Calculated properties

| Crystal | Symmetry | System | Theory | Remark | Result |
|---|---|---|---|---|---|
| orthorhombic TiNiGe2(100) slab | Pmn2_1, No. 31 | 5.8 Å slab | r²SCAN | - | D(E) averaged from about 0.2 eV below to about 0.2 eV above E_F 0.742 states/eV per atom |
| orthorhombic Ir2Co(100) slab | Immm, No. 71 | 5.3 Å slab | GGA-PBEsol | - | electron work function 5.00 eV |
| Pb2TeSe | - | 2D sheet | PET-OMAD-S (machine-learned potential) | doubtful: the cell and its end members may not have kept one structure | mixing energy relative to isostructural PbSe and PbTe sheets 18.46 meV atom⁻¹ |
| trigonal In4ScAlAs6 | P3m1, No. 156 | - | GGA-PBEsol | - | directional harmonic mean hole mass ⟨1/m_h*⟩⁻¹ 0.129 m0 |
| monoclinic zinc sulphide (ZnS) | Cm, No. 8 | neutral v_Zn (site 1 of 5), 30-site supercell, μ_S at the S-rich limit | SevenNet-l3i5 (machine-learned potential) | - | defect formation energy 2.30 eV |
| hexagonal WMo3Te8 | P-6m2, No. 187 | Sb_Te (site 2 of 4), on 1 of 24 sublattice sites | rVV10 | - | ΔE_sub 1.03 eV |
| hexagonal ScHf5 | P-62m, No. 189 | Ta_Sc, on 1 of 6 sublattice sites | GGA-PBEsol | - | lattice constant a 5.470 Å; cell parameter along the c axis 4.979 Å; average bond length at the dopant site (12 nearest neighbors) 3.097 Å; relative change in volume per atom -0.645 % |
| SiO2 | - | (010) film, about 9 Å thick, with Se for the outermost O | LDA | - | calculated electronic band gap 0.58 eV |